| compound | space group | theory | formation energy from the elements [eV atom⁻¹] |
|---|---|---|---|
| rhombohedral NdSb<sub>5</sub>O<sub>12</sub> | R-3m, rhombohedral | DFT (r2SCAN) | -1.9 |
| monoclinic MgCdPtO<sub>4</sub> | Cc, monoclinic | DFT (r2SCAN) | -1.5 |
| cubic La<sub>6</sub>ZnSnN<sub>2</sub> | Fm-3m, cubic | DFT (r2SCAN) | -1.0 |
| K4Li2CaSiAs4 | I-42m | DFT (r2SCAN) | -0.7 |